{"compound": "BiTeI", "space_group": "C2/m", "method": "r²SCAN+D3(BJ)", "mean bond length between the Te site and its 3 nearest neighbours [angstrom]": 3.001}